| Formula | Symmetry | Case | Method | Workfunction [eV] |
|---|---|---|---|---|
| (2 0 -1) Ba3Cu2As4 surface | C2/m, monoclinic | BaAs termination above As | r2SCAN+rVV10 | 3.52 |
| Yb2GeSe4 | P21/m | (10-2) surface, ending in Se over half a plane of Yb, half a plane of Yb, Se and Ge | r2SCAN+rVV10 | 4.33 |
| (0 1 0) Sr2GdO4 surface | Pbam, orthorhombic | O termination above Gd | r²SCAN | 5.00 |
| (1 0 1) ErTiGe surface | P4/nmm, tetragonal | Ti termination above 2 Ge | r²SCAN | 3.65 |
| (1 0 1) ZnFeSnO4 surface | Imma, orthorhombic | half a plane of Fe termination above Zn | r²SCAN | 3.42 |
| CaRu2GeP | I4mm | (001) surface, ending in P over 2 Ru | r²SCAN | 5.44 |
| Pd3In | Pm-3m | (110) surface, ending in half a plane of Pd over PdIn | r²SCAN | 4.52 |
| (01-12) La8GeSe3S4 surface | R-3m, rhombohedral | La4GeSeS2 termination above La4Se2S2 | r2SCAN+rVV10 | 2.54 |
| (0 1 0) TmOsB4 surface | Pbam, orthorhombic | 2 B termination above Tm | r²SCAN | 4.47 |
| (0 0 1) Ba2IrPtIn4 surface | Amm2, orthorhombic | half a plane of Ba termination above Ba, 2 In and Ir | r²SCAN | 1.98 |
| V2O(PO4) | I41/amd | (001) surface, ending in half a plane of V over 2 O | r²SCAN | 3.73 |
| (10-10) SrV6O11 surface | P6_3/mmc, hexagonal | Sr (out of SrVO4) termination above O | r²SCAN | 3.49 |
| (0 0 1) ZrNi2Si2 surface | I4/mmm, tetragonal | half a plane of Zr termination above Si | r²SCAN | 3.41 |
| (2 0 -1) La3Co2Ga3 surface | C2/m, monoclinic | half a plane of La termination above LaGa | r²SCAN | 2.49 |
| ErIrSn | P-62m | (10-10) surface, ending in Er over Ir | r²SCAN | 3.67 |
| CaMgAg | Pnma | (001) surface, ending in Mg over Ag | r²SCAN | 3.43 |
| (1 1 1) HfRh3B surface | Pm-3m, cubic | half a plane of B termination above HfRh3 | r²SCAN | 5.04 |
| TbCr4Al8 | I4/mmm | (100) surface, ending in Al over Al and 4 Cr | r²SCAN | 4.57 |
| (10-10) ZrMn6Sn6 surface | P6/mmm, hexagonal | 2 Sn termination above 4 Mn | r²SCAN | 4.41 |
| (1 0 1) Sr2RhO4 surface | I4/mmm, tetragonal | half a plane of O termination above Sr | r²SCAN | 3.16 |
| (1 0 1) Y2Al surface | Pnma, orthorhombic | Al termination above Y and 2 Y | r²SCAN | 3.41 |
| (1 0 0) CaNiAl6 surface | P4/mmm, tetragonal | 4 Al termination above CaNiAl2 | r²SCAN | 4.47 |
| (2 1 1) YWB4 surface | Pbam, orthorhombic | YWB4 termination above YWB4 | r²SCAN | 4.04 |
| Y6RuRh5 | Cmmm | (021) surface, ending in Y over Rh, Y, Rh, Y, Rh, Y and Ru | r²SCAN | 2.89 |
| D022 VAl3 | I4/mmm | (101) surface, ending in Al over Al and V | r²SCAN | 3.74 |
| TiTaMoGa | P4mm | (100) surface, ending in half a plane of MoGa over TiTa | r²SCAN | 3.94 |
| Sc5SiSe4 | I4/m | (001) surface, ending in Sc5SiSe4 over Sc5SiSe4 | r²SCAN | 3.12 |
| (1 1 0) Rb3Au7 surface | Cmmm, orthorhombic | Rb termination above 2 Au | r²SCAN | 2.51 |
| (0 0 1) SmAu2Al2 surface | P4/nmm, tetragonal | Au termination above 2 Al | r²SCAN | 4.66 |
| CaGa4 | I4/mmm | (001) surface, ending in Ca over Ga | r²SCAN | 2.60 |
| (2 1 1) La3Au3Bi4 surface | I-43d, cubic | Bi termination above La | r2SCAN+rVV10 | 3.81 |
| (0 1 0) Sr4Zn3Al surface | Pmm2, orthorhombic | Sr2ZnAl termination above Sr2Zn2 | r²SCAN | 3.08 |